First-principles data

Compound & Symmetry & Case & Functional & Result \\
\hline
ordered Zr0.2Ti0.8N & Immm, #71 & - & PBEsol & E_f -1.91 eV atom⁻¹ \\
Ba3SrTaNbO9 & P3m1 & - & r²SCAN & Ba3SrNb2O9–Ba3SrTa2O9 mixing energy (P-3m1 endmembers as reference) -0.258 meV per atom \\
MnBi & P63/mmc & (10-10) surface, 3.7 Å film & PBE & mean nearest-neighbour (NN) spacing 2.804 Å; slab thickness d between the centres of the outermost atoms 2.174 Å; shortest nearest-neighbor distance 2.804 Å \\
Si3C2Ge & C2221 & (110) surface, 13.7 Å film & HSE06@PBE & theoretical minimum vertical band gap 1.333 eV \\